Ag2TiSTe2 (Cmc2_1, #36) | DFT-LDA (remark: doubtful: a reported test of magnetic order or of stability may not show what is said of it) | formation energy per atom: -0.49 eV/atom
LaAu2Si2 (I4/mmm, #139) | DFT (PBEsol) (remark: without LO-TO splitting) | highest-frequency Γ mode without LO–TO splitting: 427 cm⁻¹
K2Pd3Se4 (Fmmm, #69) | HSE06 hybrid DFT | lowest ω_opt(Γ) (< 0 if imaginary): 56.39 cm⁻¹
VNbCSn (P-6m2) | HSE06 hybrid DFT | mean atomic volume: 14.4 Å^3/atom